[optB88-vdW//r2SCAN+rVV10] amorphous HfO2 with 6.7 OH/nm², reaction O-H* + GaMe3 → O-GaMe2* + CH4 (GaMe3 = trimethylgallium) at a full inhibitor layer of (dimethylamino)trimethylsilane (bound by SiMe3(NMe2) + H* → SiC3H9* + C2H7N; 2.5 per nm²), lateral cell area: 1.19 nm² (remark: not checked against measurements; one patch of a glass that a learned potential made): ΔETS (vs. separated reactants) = -0.15 eV, activation energy from the adsorbed state = 0.55 eV, ETS(inhibited) − ETS(uninhibited), each at its best site = 0.36 eV, reaction energy to the adsorbed products, relative to the separated reactants = -1.71 eV, ΔE, separated reactants → separated products = -1.63 eV